Calculated properties

Formula & Method & Length of the breaking C-O bond in the transition state [Å] & Magnitude of the imaginary frequency at the transition state in the rigid-slab approximation [cm⁻¹] & net adsorbate charge at the transition state from Bader analysis [e] & Zero-point energy correction to the forward activation energy [eV] \\
\hline
the reaction HCHO* → CH2* + O* on N-terminated ε-TaN(10-11) & rev-vdW-DF2 & 1.99 & 523 & -1.35 & -0.09 \\